{"formula": "amorphous SiO2 with 4.1 OH per nm²", "case": "MoCl5 adsorbed on a full inhibitor layer of (dimethylamino)dimethyl(octyl)silane (bound by SiMe2(nOct)(NMe2) + H* → SiC10H23* + C2H7N; 2.8 per nm²), 1.45 nm² cell", "xc": "transition-state theory on HSE06-D3(BJ)//r²SCAN+rVV10", "remark": "not checked against measurements; one patch of a glass that a learned potential made; the slab has a lower form; with estimated vibrations", "Arrhenius activation energy of molecular desorption at 400 °C [eV]": 0.84, "log10[k_des,mol (s⁻¹)] at 250 °C": 8.5, "log10[k_des,mol (s⁻¹)] at 400 °C": 10.3, "log10[k_des,mol (s⁻¹)] at 550 °C": 11.4}
{"formula": "OH-terminated amorphous HfO2 (6.7 OH nm⁻²)", "case": "H2O adsorbed on a full inhibitor layer of butanoic acid (bound by nPrCOOH + OH* → C4H7O2* + H2O; 5.0 per nm²), 1.19 nm² cell", "xc": "HSE06-D3(BJ)//r²SCAN+rVV10", "remark": "r2SCAN+rVV10 missed its lab check on layers' densities and losses; one patch of a glass that a learned potential made", "adsorption energy for molecular (undissociated) adsorption, negative if favorable [eV]": -0.76}
{"formula": "TiN(111), with a full layer of O in the places of the next N, and H on one O in three, carrying the product of O-H* + Ru(dmbd)(CO)3 → O-Ru(CO)3(dmbd·H)*", "case": "reaction Ru(CO)3(dmbd·H)* + H2 → RuH(CO)3* + dmbd·H2, 0.93 nm² cell", "xc": "RPBE//r²SCAN+rVV10", "remark": "not checked against measurements; a higher saddle may lie on the way; the reference surface relaxed to a lower form", "transition-state energy relative to the separated reactants [eV]": 1.23}
{"formula": "bare W(110) slab", "case": "reaction [C7H5O2]* + HfCl4 → Cl* + [C7H5O2]HfCl3* at a full inhibitor layer of benzoic acid (bound by PhCOOH → C7H5O2* + ½ H2; 2.0 per nm²), 1.48 nm² cell, gas at 10 Pa", "xc": "transition-state theory on rev-vdW-DF2//r²SCAN+rVV10", "remark": "not checked against measurements; a higher saddle may lie on the way; from a constrained structure, not a true saddle; the constraint may raise the top; the product can fall back, so it assumes a further step that takes 1 s; with estimated vibrations", "log10 of the net rate per site in s⁻¹ at 150 °C, ignoring competing reactions": -9.6, "log10 of the net rate per site in s⁻¹ at 250 °C, ignoring competing reactions": -10.5, "log10 of the net rate per site in s⁻¹ at 350 °C, ignoring competing reactions": -11.0}